Calculated properties

DFT (r2SCAN) gives the (010) surface of LaErSc2O6 in Pmc21 a surface energy γ of 1.3 J/m².

r²SCAN+rVV10 predicts that the (111) surface of LaRu3C in Pm-3m has a surface energy γ of 2.1 J/m².

DFT (r2SCAN) gives the (10-17) rhombohedral intermetallic V2Mo6MnFe surface in R3m, #160 a surface energy γ of 2.9 J/m².

DFT (r2SCAN) gives the (0 1 0) orthorhombic GeBrF surface in Pna2_1, #33 a surface energy γ of 0.0 J/m².

DFT (r2SCAN) gives the (0 0 1) surface of tetragonal tantalum molybdenum nitride (Ta3Mo3N4) in P4mm, #99 a surface energy γ of 1.4 J/m².

DFT (r2SCAN) predicts that the (0 1 2) orthorhombic SiO2 surface in P2_12_12_1, #19 has a surface energy γ of 2.2 J/m². In experiments on SiO2 (phase not stated), the mean surface energy is 0.287 J/m² (surface free energy in vacuo).

DFT (r2SCAN) predicts that the (121) surface of Fe2GeS4 in Pnma has a surface energy γ of 0.4 J/m².

DFT (r2SCAN) predicts that the (113) surface of LiRhPdSb in P4/nmm has a surface energy γ of 1.0 J/m².

DFT (r2SCAN) predicts that the (10-17) rhombohedral CrMo3Li4Si4B4P16 surface in R3m, #160 (ISPIN = 1) (remark: may be polar) has a surface energy γ of 1.2 J/m².

DFT (r2SCAN) gives the (1 3 1) surface of orthorhombic molybdenum silicide (MoSi2) in Cccm, #66 a surface energy γ of 2.2 J/m².

r²SCAN+rVV10 gives the (0 1 5) orthorhombic AlBe4KAsP3 surface in Imm2, #44 (remark: may be polar) a surface energy γ of 0.8 J/m².

r²SCAN+rVV10 gives the (2 0 -1) surface of monoclinic bismuth sulfide (BiS2) in C2/m, #12 a surface energy γ of 0.3 J/m².

DFT (r2SCAN) predicts that the (1 1 4) surface of tetragonal zirconium silicide (Zr2Si3) in I-4m2, #119 has a surface energy γ of 1.7 J/m².

DFT (r2SCAN) gives the (1 0 1) surface of tetragonal strontium iridium arsenide (SrIr2As2) in P4/nmm, #129 a surface energy γ of 0.8 J/m².

r²SCAN+rVV10 predicts that the (10-17) surface of ZnGaAl2 in R3m has a surface energy γ of 0.9 J/m².

DFT (r2SCAN) predicts that the (11-22) surface of ZrNb3O6 in P6322 has a surface energy γ of 1.5 J/m².